Relaxed structures from a DFT study of N on C's site at the 90° Shockley partial in C (Fd-3m)

They can include metastable forms and reference structures, such as a clean host or a free molecule. Learned potentials proposed many of the starting structures, and made any amorphous part.

The defect in the dipole's cell (C575N, charge -1), relaxed in r2SCAN:
576
Lattice="12.3639 -12.4029 0.0097 13.8274 12.4029 -0.0127 0 0 10.0687" pbc="T T T"
C 12.925 -10.569 0.023
C 14.336 -10.037 0.022
C 9.91 -8.528 0.019
C 14.277 -8.494 0.015
C 11.361 -7.995 0.017
C 15.699 -7.962 0.009
C 6.919 -6.471 0.014
C 11.338 -6.442 0.012
C 15.684 -6.438 0.006
C 8.393 -5.933 0.006
C 12.796 -5.926 0.01
C 12.816 -4.38 0.007
C 5.402 -3.852 0.006
C 14.281 -3.873 0.003
C 18.573 -3.939 0.009
C 9.895 -3.845 0.006
C 18.595 -2.433 0.006
C 22.81 -2.392 0.024
C 9.958 -2.289 0.007
C 2.361 -1.815 0.021
C 11.475 -1.79 0.005
C 24.076 -0.278 0.002
C 2.199 -0.247 0.039
C 11.628 -0.243 0.014
C 22.597 0.194 0.037
C 0.711 0.265 0.025
C 4.983 0.317 0.049
C 13.113 0.261 -0.001
C 13.253 1.807 0.002
C 22.366 1.754 0.027
C 4.835 1.893 0.009
C 8.998 1.932 0.017
C 19.258 2.216 0.02
C 14.743 2.313 -0.003
C 23.806 2.325 0.016
C 10.431 2.381 0.005
C 19.267 3.803 0.01
C 10.485 3.907 0.003
C 14.816 3.858 0
C 20.756 4.34 0.009
C 11.932 4.4 0.002
C 16.302 4.361 0
C 11.953 5.933 0.004
C 16.319 5.919 0.001
C 7.636 5.953 -0.005
C 9.076 6.448 0.008
C 13.399 6.444 0.002
C 17.789 6.438 0.003
C 9.068 7.962 0.02
C 13.38 7.986 0.004
C 17.768 8.006 0
C 10.493 8.484 0.007
C 14.82 8.507 0.003
C 14.756 10.054 0.005
C 11.845 10.557 0.004
C 20.007 -1.928 0.066
N 19.993 -0.501 0.114
C 8.776 0.449 0.173
C 7.274 0.459 0.843
C 6.947 1.946 1.139
C 7.661 -3.817 1.235
C 7.673 -2.235 1.204
C 9.262 -1.74 1.249
C 18.069 -0.322 1.221
C 15.289 0.24 1.235
C 15.446 1.782 1.249
C 16.978 2.271 1.248
C 8.327 2.478 1.247
C 5.481 4.461 1.23
C 10.757 -10.586 1.282
C 12.178 -10.05 1.28
C 12.109 -8.505 1.275
C 16.425 -8.469 1.262
C 9.149 -8.032 1.276
C 13.544 -7.981 1.272
C 9.128 -6.455 1.268
C 13.524 -6.44 1.268
C 17.84 -6.437 1.252
C 19.283 -5.95 1.261
C 6.179 -5.946 1.271
C 10.602 -5.928 1.27
C 14.968 -5.925 1.265
C 6.17 -4.352 1.261
C 10.616 -4.367 1.267
C 14.988 -4.392 1.262
C 19.286 -4.45 1.268
C 12.1 -3.861 1.266
C 16.437 -3.895 1.258
C 20.712 -3.935 1.295
C 16.495 -2.359 1.254
C 20.703 -2.419 1.324
C 3.131 -2.322 1.279
C 12.169 -2.313 1.266
C 17.941 -1.887 1.254
C 22.108 -1.873 1.293
C 4.59 -1.763 1.286
C 13.659 -1.808 1.259
C 22.047 -0.385 1.302
C 13.794 -0.263 1.252
C 4.439 -0.199 1.347
C 9.516 -0.189 1.311
C 24.755 0.25 1.271
C 2.895 0.292 1.31
C 10.972 0.284 1.281
C 19.928 1.662 1.298
C 11.101 1.834 1.267
C 2.715 1.855 1.273
C 21.544 2.197 1.278
C 12.566 2.331 1.262
C 4.102 2.404 1.262
C 17.032 3.829 1.256
C 21.497 3.805 1.268
C 12.636 3.874 1.261
C 8.347 3.964 1.256
C 18.531 4.327 1.269
C 9.784 4.432 1.26
C 14.103 4.38 1.259
C 9.797 5.946 1.264
C 14.125 5.926 1.26
C 18.534 5.916 1.263
C 11.235 6.449 1.262
C 15.586 6.44 1.26
C 11.22 7.977 1.265
C 15.565 7.994 1.261
C 12.646 8.5 1.263
C 17.021 8.525 1.261
C 12.588 10.042 1.264
C 14.003 10.57 1.263
C 13.862 12.142 1.264
C 19.567 0.125 1.361
C 7.371 -0.158 2.317
C 6.207 2.472 2.436
C 12.931 -10.567 2.54
C 14.34 -10.034 2.54
C 9.914 -8.527 2.534
C 14.278 -8.493 2.531
C 11.364 -7.993 2.532
C 15.701 -7.967 2.525
C 6.919 -6.472 2.529
C 11.34 -6.442 2.529
C 15.686 -6.441 2.522
C 8.391 -5.929 2.523
C 12.798 -5.925 2.526
C 17.122 -5.936 2.515
C 12.817 -4.381 2.524
C 17.135 -4.426 2.517
C 8.395 -4.343 2.513
C 18.574 -3.957 2.519
C 14.282 -3.873 2.52
C 5.433 -3.822 2.525
C 9.89 -3.838 2.526
C 18.594 -2.472 2.523
C 22.825 -2.398 2.537
C 9.942 -2.278 2.53
C 14.35 -2.331 2.516
C 5.391 -2.222 2.518
C 2.354 -1.817 2.535
C 11.469 -1.786 2.53
C 15.813 -1.835 2.51
C 7.02 -1.699 2.452
C 15.94 -0.286 2.497
C 24.107 -0.275 2.546
C 2.195 -0.245 2.546
C 11.621 -0.242 2.544
C 17.401 0.181 2.466
C 22.623 0.197 2.51
C 0.721 0.265 2.534
C 13.116 0.262 2.526
C 17.662 1.727 2.524
C 13.256 1.807 2.52
C 22.373 1.755 2.523
C 4.81 1.943 2.528
C 8.966 1.881 2.515
C 14.748 2.312 2.513
C 23.813 2.327 2.524
C 10.416 2.357 2.522
C 19.269 3.794 2.54
C 10.477 3.896 2.519
C 14.819 3.859 2.515
C 6.203 3.969 2.471
C 20.759 4.336 2.525
C 11.929 4.393 2.519
C 16.306 4.361 2.515
C 7.632 4.459 2.506
C 11.951 5.928 2.519
C 16.322 5.922 2.516
C 7.638 5.96 2.515
C 13.399 6.441 2.519
C 17.797 6.444 2.519
C 9.079 6.45 2.524
C 9.074 7.962 2.534
C 13.381 7.984 2.52
C 17.779 8.022 2.516
C 10.5 8.48 2.528
C 14.819 8.505 2.519
C 14.755 10.052 2.521
C 11.859 10.556 2.528
C 19.981 -1.94 2.616
C 8.823 0.319 2.552
C 19.263 2.198 2.559
C 5.032 0.446 2.701
C 19.707 -0.47 2.868
C 6.522 0.454 3.377
C 18.144 -0.446 3.601
C 6.851 1.935 3.671
C 10.759 -10.588 3.8
C 12.18 -10.051 3.799
C 12.11 -8.505 3.793
C 16.424 -8.463 3.789
C 9.161 -8.013 3.791
C 13.545 -7.982 3.79
C 9.136 -6.447 3.785
C 13.524 -6.441 3.786
C 17.843 -6.436 3.771
C 6.179 -5.947 3.786
C 10.605 -5.924 3.786
C 14.967 -5.927 3.782
C 19.285 -5.944 3.782
C 6.169 -4.355 3.781
C 10.619 -4.366 3.783
C 14.987 -4.396 3.779
C 19.291 -4.441 3.788
C 12.103 -3.86 3.782
C 16.434 -3.902 3.775
C 20.726 -3.948 3.809
C 7.657 -3.818 3.771
C 16.49 -2.377 3.77
C 20.72 -2.444 3.835
C 3.122 -2.332 3.786
C 12.173 -2.315 3.782
C 7.666 -2.231 3.752
C 17.927 -1.925 3.754
C 22.102 -1.889 3.787
C 4.559 -1.764 3.783
C 13.661 -1.807 3.776
C 9.223 -1.741 3.809
C 13.798 -0.261 3.778
C 21.993 -0.314 3.762
C 4.29 -0.192 3.845
C 15.284 0.241 3.761
C 24.784 0.247 3.792
C 2.846 0.286 3.814
C 10.923 0.29 3.816
C 20.142 1.708 3.837
C 11.092 1.835 3.786
C 15.441 1.786 3.772
C 2.711 1.859 3.792
C 12.564 2.33 3.778
C 16.964 2.282 3.767
C 21.599 2.284 3.794
C 4.102 2.42 3.789
C 8.292 2.397 3.757
C 17.027 3.836 3.774
C 21.529 3.84 3.784
C 8.329 3.927 3.765
C 12.635 3.874 3.777
C 18.527 4.335 3.784
C 9.775 4.414 3.775
C 14.103 4.379 3.775
C 5.485 4.457 3.751
C 9.792 5.935 3.779
C 14.125 5.925 3.777
C 18.533 5.918 3.778
C 11.235 6.439 3.778
C 15.586 6.438 3.776
C 11.223 7.964 3.78
C 15.564 7.991 3.777
C 12.65 8.494 3.78
C 17.017 8.52 3.776
C 12.596 10.036 3.781
C 14.011 10.568 3.783
C 13.884 12.141 3.789
C 9.369 -0.193 3.857
C 20.527 0.17 3.944
C 6.43 -0.178 4.832
C 17.54 0.19 4.945
C 15.701 -7.96 5.044
C 6.919 -6.469 5.047
C 11.339 -6.441 5.046
C 15.688 -6.434 5.04
C 8.393 -5.931 5.04
C 12.797 -5.925 5.044
C 17.128 -5.927 5.032
C 8.399 -4.352 5.029
C 12.817 -4.38 5.041
C 17.145 -4.408 5.035
C 5.402 -3.852 5.04
C 14.283 -3.872 5.037
C 18.592 -3.923 5.043
C 9.895 -3.844 5.04
C 18.63 -2.395 5.047
C 22.827 -2.417 5.042
C 5.343 -2.294 5.031
C 9.958 -2.288 5.042
C 14.352 -2.329 5.033
C 11.475 -1.789 5.039
C 15.823 -1.834 5.023
C 6.797 -1.726 4.964
C 15.987 -0.29 4.993
C 24.102 -0.287 5.038
C 11.627 -0.243 5.049
C 22.651 0.188 5.01
C 13.112 0.261 5.033
C 17.695 1.735 4.999
C 13.253 1.807 5.036
C 4.835 1.893 5.044
C 14.744 2.313 5.03
C 10.431 2.381 5.039
C 6.209 2.452 4.968
C 19.269 3.805 5.042
C 10.485 3.907 5.037
C 14.817 3.858 5.033
C 6.199 3.958 5
C 20.758 4.343 5.04
C 7.631 4.448 5.021
C 11.933 4.399 5.036
C 16.303 4.361 5.033
C 11.954 5.931 5.038
C 16.319 5.918 5.035
C 7.638 5.951 5.028
C 9.079 6.442 5.041
C 13.4 6.442 5.037
C 17.79 6.437 5.036
C 13.383 7.983 5.038
C 17.769 8.005 5.034
C 10.502 8.467 5.036
C 14.822 8.505 5.038
C 14.759 10.051 5.042
C 11.859 10.544 5.037
C 12.931 -10.568 5.062
C 14.34 -10.036 5.059
C 9.912 -8.526 5.053
C 14.279 -8.492 5.05
C 11.363 -7.993 5.052
C 20.074 -1.933 5.128
C 2.363 -1.816 5.058
C 2.205 -0.247 5.08
C 0.724 0.264 5.069
C 4.983 0.317 5.084
C 22.376 1.757 5.053
C 8.998 1.932 5.051
C 19.262 2.22 5.052
C 23.814 2.327 5.05
C 9.075 7.951 5.052
C 8.775 0.449 5.207
C 20.4 -0.456 5.406
C 7.274 0.459 5.877
C 21.897 -0.446 6.141
C 7.673 -2.234 6.239
C 18.086 -0.32 6.243
C 6.947 1.946 6.173
C 10.751 -10.59 6.318
C 12.177 -10.053 6.317
C 12.108 -8.506 6.31
C 16.426 -8.469 6.297
C 9.147 -8.031 6.309
C 13.544 -7.982 6.307
C 9.127 -6.454 6.303
C 13.524 -6.44 6.302
C 17.841 -6.438 6.286
C 19.283 -5.954 6.295
C 6.179 -5.945 6.305
C 10.601 -5.928 6.304
C 14.969 -5.925 6.299
C 19.288 -4.455 6.303
C 6.169 -4.352 6.295
C 10.616 -4.367 6.302
C 14.989 -4.391 6.295
C 20.719 -3.966 6.338
C 12.1 -3.861 6.3
C 16.44 -3.893 6.291
C 7.661 -3.817 6.27
C 16.499 -2.356 6.285
C 3.131 -2.323 6.315
C 12.168 -2.313 6.299
C 17.949 -1.881 6.286
C 22.114 -1.94 6.301
C 4.591 -1.763 6.322
C 13.658 -1.808 6.292
C 9.262 -1.74 6.283
C 13.794 -0.262 6.285
C 9.515 -0.189 6.345
C 15.289 0.24 6.266
C 24.741 0.243 6.305
C 2.899 0.292 6.347
C 10.972 0.284 6.315
C 11.101 1.835 6.301
C 15.446 1.783 6.282
C 2.716 1.855 6.309
C 21.539 2.212 6.31
C 12.565 2.332 6.297
C 16.976 2.273 6.281
C 4.103 2.404 6.297
C 8.327 2.478 6.282
C 17.031 3.831 6.289
C 21.493 3.811 6.299
C 12.636 3.874 6.295
C 8.347 3.963 6.29
C 18.529 4.331 6.302
C 9.784 4.431 6.295
C 14.103 4.38 6.293
C 5.482 4.46 6.264
C 9.798 5.942 6.3
C 14.125 5.926 6.295
C 18.533 5.917 6.297
C 11.235 6.445 6.298
C 15.586 6.44 6.294
C 11.221 7.972 6.3
C 15.566 7.993 6.296
C 12.647 8.495 6.299
C 17.021 8.524 6.296
C 12.589 10.035 6.298
C 14.003 10.567 6.3
C 13.858 12.137 6.306
C 20.715 -2.472 6.368
C 4.441 -0.2 6.383
C 19.9 1.691 6.353
C 19.544 0.155 6.457
C 7.371 -0.158 7.352
C 17.121 -5.938 7.548
C 8.394 -4.343 7.547
C 14.348 -2.331 7.548
C 15.811 -1.835 7.541
C 7.02 -1.7 7.487
C 15.937 -0.285 7.526
C 24.032 -0.293 7.541
C 17.395 0.183 7.49
C 22.484 0.196 7.519
C 14.747 2.312 7.547
C 6.207 2.471 7.47
C 14.818 3.859 7.55
C 6.203 3.968 7.506
C 16.305 4.362 7.549
C 7.632 4.457 7.541
C 12.927 -10.569 7.575
C 14.338 -10.035 7.574
C 9.904 -8.533 7.568
C 14.277 -8.495 7.566
C 11.359 -7.998 7.567
C 15.7 -7.968 7.56
C 6.917 -6.471 7.563
C 11.336 -6.445 7.563
C 15.685 -6.442 7.556
C 8.39 -5.929 7.558
C 12.796 -5.927 7.56
C 12.816 -4.382 7.557
C 17.132 -4.428 7.55
C 18.57 -3.962 7.552
C 14.28 -3.874 7.553
C 5.433 -3.823 7.56
C 9.889 -3.838 7.56
C 18.587 -2.478 7.554
C 22.815 -2.396 7.575
C 9.942 -2.278 7.564
C 5.391 -2.223 7.552
C 19.97 -1.947 7.647
C 2.353 -1.818 7.57
C 11.469 -1.786 7.564
C 2.193 -0.247 7.581
C 11.62 -0.242 7.577
C 0.714 0.263 7.569
C 8.823 0.319 7.587
C 13.116 0.262 7.56
C 17.653 1.733 7.559
C 13.256 1.807 7.553
C 22.334 1.753 7.552
C 4.811 1.942 7.562
C 8.967 1.881 7.55
C 19.245 2.221 7.604
C 23.797 2.316 7.557
C 10.416 2.357 7.557
C 19.261 3.805 7.58
C 10.477 3.896 7.555
C 20.754 4.338 7.561
C 11.929 4.393 7.555
C 11.951 5.928 7.556
C 16.321 5.923 7.551
C 7.637 5.957 7.551
C 9.079 6.443 7.563
C 13.398 6.441 7.555
C 17.797 6.444 7.554
C 9.073 7.949 7.576
C 13.379 7.983 7.556
C 17.779 8.022 7.551
C 10.494 8.476 7.565
C 14.818 8.504 7.555
C 14.752 10.05 7.556
C 11.844 10.55 7.557
C 5.033 0.445 7.736
C 19.651 -0.458 7.885
C 6.522 0.454 8.412
C 18.128 -0.451 8.63
C 6.851 1.934 8.705
C 10.739 -10.592 8.83
C 12.17 -10.055 8.831
C 12.104 -8.509 8.827
C 16.423 -8.464 8.823
C 9.155 -8.017 8.827
C 13.541 -7.985 8.824
C 9.133 -6.449 8.819
C 13.521 -6.443 8.82
C 17.841 -6.439 8.805
C 6.178 -5.947 8.821
C 10.603 -5.926 8.82
C 14.965 -5.93 8.815
C 19.282 -5.948 8.817
C 6.169 -4.355 8.815
C 10.618 -4.367 8.817
C 14.984 -4.398 8.812
C 19.283 -4.447 8.823
C 12.102 -3.861 8.816
C 16.428 -3.906 8.808
C 20.715 -3.949 8.847
C 7.657 -3.818 8.805
C 16.48 -2.38 8.801
C 3.121 -2.332 8.82
C 12.172 -2.315 8.816
C 7.666 -2.231 8.787
C 17.913 -1.936 8.785
C 22.075 -1.881 8.836
C 4.559 -1.764 8.817
C 13.661 -1.808 8.81
C 9.223 -1.741 8.843
C 13.797 -0.261 8.811
C 21.916 -0.32 8.831
C 15.281 0.241 8.794
C 24.73 0.247 8.81
C 2.845 0.286 8.847
C 11.092 1.835 8.82
C 15.439 1.787 8.806
C 2.71 1.858 8.825
C 12.564 2.33 8.813
C 16.958 2.282 8.804
C 21.579 2.276 8.835
C 4.101 2.419 8.823
C 8.292 2.397 8.792
C 17.025 3.837 8.81
C 21.52 3.836 8.82
C 8.329 3.927 8.8
C 12.635 3.874 8.812
C 18.524 4.341 8.822
C 9.775 4.414 8.812
C 14.103 4.379 8.81
C 5.484 4.456 8.785
C 9.791 5.935 8.817
C 14.124 5.925 8.812
C 18.531 5.92 8.815
C 11.232 6.442 8.815
C 15.585 6.438 8.811
C 11.218 7.971 8.819
C 15.563 7.991 8.811
C 12.645 8.498 8.815
C 17.016 8.52 8.81
C 12.586 10.041 8.817
C 14.002 10.569 8.814
C 13.859 12.139 8.808
C 20.697 -2.442 8.869
C 4.29 -0.193 8.879
C 9.37 -0.193 8.891
C 10.923 0.29 8.85
C 20.113 1.706 8.881
C 20.448 0.143 8.975
C 6.43 -0.178 9.866
C 6.797 -1.726 9.998
C 15.982 -0.289 10.028
C 17.522 0.188 9.985
C 17.688 1.731 10.036
C 6.208 2.452 10.002
C 6.198 3.958 10.034
C 17.122 -5.933 10.067
C 8.399 -4.353 10.063
C 17.135 -4.419 10.069
C 5.343 -2.294 10.065
C 14.35 -2.329 10.068
C 15.82 -1.834 10.058
C 7.631 4.449 10.056
